Simulation summary

formula; symmetry; theory; formation energy [eV/atom]
PbSnGe10S2Se10; #8; r2SCAN meta-GGA; -0.23